orthorhombic ordered Ge0.5Si0.5O2 [#65], N dopant on an O site (NO) (next to 1 Ge and 2 Si), +2% equibiaxial strain parallel to (001), a {001} plane of the underlying tetragonal lattice, N doping level 6.25% | AM05 | calculated maximum gap around the Fermi energy 1.569 eV | calculated highest occupied to lowest unoccupied eigenvalue gap 0.521 eV
NiZnS4 [P21/c] | DFT-r2SCAN | ΔHf -0.40 eV/atom
monoclinic ordered AlAs0.5Sb0.5 [#8] | DFT-HSE06 | calculated band-gap energy 1.10 eV
orthorhombic Zn2CdS2Se [#44], Br dopant on a Se site (BrSe), 1 in every 5 substituted | revPBE+D3(BJ) (remark: doubtful: it includes the strain energy of another functional's geometry) | substitutional energy 0.99 eV
defect chalcopyrite manganese gallium sulfide, Zn dopant on a Ga site (ZnGa) (site 2 of 2), with 10% zinc | DFT-PBEsol | net spin magnetic moment per cell 24 Bohr magnetons | max. atomic spin moment ms 4.437 Bohr magnetons
orthorhombic Pt2InAs (platinum indium arsenide) [#31] | r2SCAN+rVV10 | electronic density of states near the Fermi level (within about 0.2 eV) 0.269 states/eV per atom
monoclinic HfS3 (hafnium trisulphide) [#11] | PBE+D3(BJ) | average layer-to-layer distance 8.805 angstrom
fcc iridium(110) surface, 12.2 Å thick | DFT-PBEsol | work function Φ 5.11 eV [lab value: work function = 5.42 eV (fcc, single crystal, (110) face, field emission retarding potential)]
Mn2PtNi [Pmmm], (110) surface, 4.2 Å film | DFT (LDA) (remark: doubtful) | electronic density of states near the Fermi level (within about 0.2 eV) 1.356 states/eV per atom
trigonal PbTaPCl [#156], 2D form, thickness of 2 layers | PBE+D3(BJ) | electronic density of states near the Fermi level (within about 0.2 eV) 0.352 states/eV per atom
Ga2TeSe [Cm], Br substituting for Te (site 2 of 3), 1 in 9 | PBE+D3(BJ) | cell parameter a 16.70 angstrom | b 4.002 angstrom | c-axis length 10.08 angstrom | mean distance between the dopant and its 3 nearest neighbours 2.698 angstrom | volume change per atom -0.089 %
monoclinic ordered TiSi0.5Ge0.5 [#11] | DFT-PBEsol | atomic volume 15.0 Å^3/atom
rhombohedral Zr2CO(10-10) surface [#166], 5.7 Å thick | DFT-PBE | average nearest-neighbor distance ⟨dNN⟩ 2.126 angstrom | film thickness measured between the outermost atomic centers 4.524 angstrom | closest atom–atom distance 2.073 angstrom
HgTe [P3221], Ga substituting for Hg, 1 in 12 | DFT-r2SCAN | calculated maximum gap around the Fermi energy 0.418 eV | calculated highest occupied to lowest unoccupied eigenvalue gap 0.000 eV [lab value: undoped HgTe (zincblende, F-43m): band gap = 0.0 eV (298 K, zero-gap, direct)]
rhombohedral AlGaAsSb [#160], neutral Al monovacancy (VAl), +0.8% biaxial strain in the (0001) plane of the ordered structure, 28-atom supercell, referenced to the pure elements | DFT-PBE (remark: doubtful) | formation enthalpy 2.92 eV
MgO (magnesium monoxide), film with its surfaces parallel to the (110) planes, ~14 Å thick, outermost Mg replaced by Zn | DFT (LDA) | conduction band minimum below the vacuum level 4.29 eV
orthorhombic SiO2 (silicon(IV) oxide) [#33], (010) slab, 14.2 Å thick | DFT-PBE | average nearest-neighbor distance ⟨dNN⟩ 1.618 angstrom | film thickness measured between the outermost atomic centers 13.28 angstrom | closest atom–atom distance 1.533 angstrom
InGaPAs [Cm], neutral P-on-As antisite (next to 1 Ga and 3 In), 36-atom cell, from the pure elements | DFT-PBE | formation enthalpy -0.06 eV
rhombohedral Ti2CN [#166], neutral C-on-N antisite (CN), 28-atom supercell, elemental reference states | MACE-MPA-0 (machine-learned potential) | formation enthalpy 1.87 eV
tetragonal ordered Zr0.2Ti0.8N(001) surface [#87], 8.6 Å thick | DFT-PBE (remark: doubtful: it includes the strain energy of another functional's geometry) | surface energy γ 1.19 J m⁻²
hexagonal diamond elemental silicon(10-10) surface [#194], H-passivated thin film, t = 13.3 Å | PBE0@PBE (remark: doubtful: differences from other cells or methods may come from unequal k-meshes, smearings or other settings) | ionisation energy 5.21 eV
tetragonal ordered HgTe0.5S0.5 [#115] | DFT-PBEsol | mass per unit volume 7.790 g/cm3 | average nearest-neighbor distance ⟨dNN⟩ 2.642 angstrom | average distance from Te to its 4 nearest neighbors 2.789 angstrom | average distance from S to its 4 nearest neighbors 2.594 angstrom
ZrN [P63/mmc], (10-10) surface, 8.2 Å film | DFT-PBEsol | average nearest-neighbor distance ⟨dNN⟩ 2.223 angstrom | film thickness measured between the outermost atomic centers 6.865 angstrom | closest atom–atom distance 2.188 angstrom
fluorite-type cobalt disilicide(111) surface, 6.2 Å thick | DFT-PBE | average nearest-neighbor distance ⟨dNN⟩ 2.296 angstrom | film thickness measured between the outermost atomic centers 4.425 angstrom | closest atom–atom distance 2.286 angstrom
rhombohedral HfTiC (hafnium titanium carbide) [#160], (11-20) slab, 6.3 Å thick | PET-OMAD-S (machine-learned potential) | surface energy γ 2.67 J m⁻²
HfNbCN [R3m], (11-20) surface, 6.3 Å film | rev-vdW-DF2 (remark: doubtful) | electronic density of states near the Fermi level (within about 0.2 eV) 0.431 states/eV per atom
monoclinic SnGe2O6 [#5], neutral O monovacancy (VO) (site 3 of 3), 36-site supercell | HSE06@PBE | calculated maximum gap around the Fermi energy 4.006 eV | calculated highest occupied to lowest unoccupied eigenvalue gap 4.006 eV
rhombohedral ScNbC2 (scandium niobium carbide) [#166], (10-10) slab, 5.5 Å thick | DFT-PBEsol | work function Φ 3.90 eV
1T-SnSSe, 2D form, thickness of 3 layers | PBE+D3(BJ) | hole effective mass mh* harmonically averaged over directions 0.419 m_e
monoclinic Al4Ga3PAs6 [#8] | DFT-HSE06 | calculated maximum gap around the Fermi energy 1.845 eV | calculated highest occupied to lowest unoccupied eigenvalue gap 1.845 eV
trigonal AlYO3 (aluminum yttrium oxide) [#156], (11-20) slab, 8.3 Å thick | HSE06@PBE | ionisation energy 5.93 eV
orthorhombic ZnSiN2 [Pna21], (100) surface, 13.2 Å film | PBE+D3(BJ) (remark: doubtful: it includes the strain energy of another functional's geometry) | surface energy γ 2.48 J m⁻²